Computed values

DFT (PBEsol) gives Al_6 cluster on the clean Ti-terminated TiN(111) surface (most stable configuration found, no reaction with the surface) (remark: the same calculation in r2SCAN+rVV10 missed its lab check; a larger cell may hold a lower, longer shape; the slab's magnetism may be an artefact) a cluster binding energy per atom vs. separated adatoms on the surface (positive = bound) of 0.64 eV, a ΔE per atom relative to bulk metal of -0.69 eV, an E$_{b}$ = (E$_{slab}$ + n E$_{atom}$ − E$_{cluster}$/slab)/n of 4.50 eV, an E_4 + E_2 − E$_{N}$ (adsorbed clusters, N the total number of atoms) of 1.62 eV and an E_3 + E_3 − E$_{N}$ (adsorbed clusters, N the total number of atoms) of 1.20 eV.